Simulation summary

crystal & space group & functional & result \\
\hline
TlCuCoCl4 & I-4, no. 82 & r2SCAN+U+rVV10 & mean atomic spin moment of cobalt including its induced spin density 3 μ_B \\
Bi2NiScO6 & Pc, no. 7 & r²SCAN & mean atomic spin moment of nickel including its induced spin density 2 μ_B \\
NiCo2O4 & Imma & r2SCAN+U & mean atomic spin moment of nickel including its induced spin density 2 μ_B \\
RbV(HPO3)2 & Cmc21, no. 36 & r2SCAN+U & mean atomic spin moment of vanadium including its induced spin density 2 μ_B \\
CrSiF6·4H2O & P21/c, no. 14 & r2SCAN+U+rVV10 & mean atomic spin moment of chromium including its induced spin density 4 μ_B \\
Cu2MnSiS4 & Pmn21, no. 31 & r²SCAN & mean atomic spin moment of manganese including its induced spin density 5 μ_B \\
CaAg2AlF8 & P2/m, no. 10 & r²SCAN & mean atomic spin moment of silver including its induced spin density 0.50 μ_B \\
NaMn(CO3)2 & P-1, no. 2 & r2SCAN+U & mean atomic spin moment of manganese including its induced spin density 4 μ_B \\
Fr2AgF4 & Cmce, no. 64 & r²SCAN & mean atomic spin moment of silver including its induced spin density 1 μ_B \\
Cs3Ti2Cl9 & P63/mmc & r2SCAN+U+rVV10 & mean atomic spin moment of titanium including its induced spin density 1 μ_B \\
Nb4FeP & P4/mcc, no. 124 & r²SCAN & mean atomic spin moment of iron including its induced spin density 1.26 μ_B \\
FeHC5O4 & C2/m, no. 12 & r²SCAN & mean atomic spin moment of iron including its induced spin density 3.99 μ_B \\